DFT results

amorphous In-Ga-Zn oxide (In:Ga:Zn = 3:2:1), O atom (bonded to 2 In and 1 Ga at 1.87 to 2.12 Å), defect-free, quenched sample 7 by DFT-r2SCAN (remark: such values missed their lab check; a learned potential made the glass) -> ¹⁷O quadrupolar coupling constant C_Q 5.20 MHz, η (EFG) 0.88
silanol-terminated SiO2 (α-cristobalite, (101) face) with 4.9 single ≡Si–OH sites per nm², C atom (in CHCoO2; bonded to H, 2 O and Co) of the adsorbed product of the step O-Co(C5H5)* + HCOOH → O-Co(O2CH)* + CpH (earlier: CoCp2 binds at O-H and loses Cp as CpH), coverage 0.61 per nm² by r²SCAN on r²SCAN+rVV10 geometries (remark: the product may have lower forms; less sure, as electrons probably drifted into a level that the hole pulls down) -> C Bader charge (core-hole state, incl. hole charge) 0.44 e, m_spin at the C site (core hole present) -0.11 μB, gain in QTAIM electron population of the adsorbate due to the core hole (exaggerates the charge transfer) 0.29
monoclinic hafnium oxide (space group P2_1/c), pair made of substitutional Zr on the Hf site and an interstitial Cu atom, charge +2, spin 1/2, about C1 symmetry, nucleus: Zr with 7 O at 2.04 to 2.26 Å, part of the defect, 3.8 Å from the atom with the most spin by DFT-HSE06 -> spin density integrated over the atom's Voronoi cell 0.002 electrons, integrated d spin density inside the atomic PAW sphere 0.001 electrons
clean Mo(110) surface after addition of 14.3 N/nm², recoil ejection of N from the surface, kick along the outward normal to the N atom, which has 2 N-Mo bonds to the surface and is outermost, 0.84 nm² cell at 0 K, one trajectory after a recoil of 8.372 eV by r²SCAN molecular dynamics -> normal component of the N kinetic energy after 5.23 fs 6.34 eV, normal component of the N kinetic energy after 11.66 fs 3.81 eV, normal component of the N kinetic energy after 19.66 fs 2.44 eV, normal component of the N kinetic energy after 29.15 fs 1.62 eV, normal component of the N kinetic energy after 39.94 fs 1.15 eV, normal component of the N kinetic energy after 53.88 fs 0.85 eV
theta-alumina, pair made of substitutional Si on the Al site and substitutional Si on the Al site, charge -1, spin 1/2, on the Al site with 4 O at a mean 1.77 Å and the Al site with 6 O at a mean 1.93 Å, about Cs symmetry, nucleus: Si with 3 O at 1.62 to 1.66 Å and 1 Si at 2.23 Å, part of the defect, 2.23 Å from the atom with the most spin by DD-PBE0 on HSE06 geometries (remark: this charge is never the stable one) -> spin density integrated over the atom's Voronoi cell 0.058 electrons
non-crystalline In–Ga–Zn oxide with [In]:[Ga]:[Zn] = 10:1:1, O atom (neighbours In at 2.07 Å (which has 5 O), In at 2.18 Å (6 O), In at 2.18 Å (6 O); 1.93 Å from the defect) at an O vacancy (charge +2; the missing O was bonded to 4 In; nearest metals In at 2.1 Å, In at 2.2 Å, In at 2.5 Å, In at 2.7 Å and In at 3.0 Å) by LAK on r²SCAN geometries (remark: such values missed their lab check; a learned potential made the glass; includes a lasting rearrangement of the glass) -> ¹⁷O quadrupolar coupling constant C_Q 3.84 MHz, η (EFG) 0.35
pristine Cu(111), N atom (in NH2; bonded to 2 H, and to 2 Cu of the surface; one of 2 alike) of the adsorbed product of the step N2H4 → NH2* + NH2* (N2H4 dissociates at its N-N bond), coverage 1.14 per nm² by r²SCAN ΔSCF on r²SCAN+rVV10 geometries (remark: the product may have lower forms) -> E_B(N 1s) (E_F = 0, calibrated to one experimental line) 397.56 eV
fluorine substituting for oxygen in amorphous indium gallium zinc oxide (In:Ga:Zn = 1:4:1), at an O site originally bonded to Ga at 1.82 Å, Ga at 1.83 Å, Zn at 2.02 Å, Fermi level at the conduction band minimum, against ½F2 and ½O2 by DFT-r2SCAN (remark: a learned potential made the glass; not checked against measurements; one site in one model; it settled at another place or with other bonds; includes a lasting rearrangement of the glass) -> energy of formation for charge state +1 -0.74 eV